single interstitial Li atom in a-La2O3, E_F at midgap
functional: r2SCAN
remark: not checked against measurements; a learned potential made the glass
most stable charge state: 1 e

interstitial Mo solute atom in organically modified silicate glass (SiCOH) with two methyl groups to every three Si, E_F at midgap
functional: PBEsol on r2SCAN geometries
remark: not checked against measurements; the glass is a bond-switching model; a higher charge may be more stable
most stable charge state: 1 e

an extra Cu atom in hydrogenated amorphous silicon nitride (SiN:H) with 20% H, Fermi level at mid-gap
functional: r2SCAN+rVV10 on r2SCAN geometries
remark: not checked against measurements; the glass is a bond-switching model; the guest binds to a flaw of the glass in some cells
most stable charge state: 1 e

single interstitial Mo atom in a-HfSiO4, E_F at midgap
functional: r2SCAN+rVV10 on r2SCAN geometries
remark: not checked against measurements; a learned potential made the glass; a higher charge may be more stable
most stable charge state: 2 e

Co atom inserted into amorphous SiOCN containing 11% H, E_F at midgap
functional: DD-PBE0 on r2SCAN geometries
remark: not checked against measurements; the glass is a bond-switching model; this method may prefer other sites
most stable charge state: 1 e

Mo atom inserted into amorphous SiBCN containing 8% H, E_F at midgap
functional: r2SCAN
remark: not checked against measurements; the glass is a bond-switching model; no lower charge was tried; the guest binds to a flaw of the glass in some cells
most stable charge state: 0.00 e

extra lithium atom in compacted amorphous SiO2, E_F at midgap
functional: PBEsol on r2SCAN geometries
remark: not checked against measurements; the glass is a bond-switching model
most stable charge state: 1 e

extra Tl atom in OSG (SiCOH) in which one quarter of the bridges are CH2, E_F at midgap
functional: DD-PBE0 on r2SCAN geometries
remark: not checked against measurements; the glass is a bond-switching model
most stable charge state: 1 e

single interstitial Li atom in a-ZrO2, E_F at midgap
functional: DD-PBE0 on r2SCAN geometries
remark: not checked against measurements; a learned potential made the glass
most stable charge state: 1 e

interstitial Cu atom in Si-rich hydrogenated amorphous silicon nitride (a-SiN:H) containing 13 at.% H, E_F at midgap
functional: PBEsol on r2SCAN geometries
remark: not checked against measurements; the glass is a bond-switching model
most stable charge state: 1 e

lanthanum interstitial in hydrogenated silicon nitride glass (SiN:H), 20 at.% hydrogen, E_F at midgap
functional: r2SCAN+rVV10 on r2SCAN geometries
remark: not checked against measurements; the glass is a bond-switching model; the guest binds to a flaw of the glass in some cells
most stable charge state: 1 e

an extra Rh atom in amorphous Al2O3, Fermi level at mid-gap
functional: PBEsol on r2SCAN geometries
remark: not checked against measurements; a learned potential made the glass; this method may prefer other sites
most stable charge state: 1 e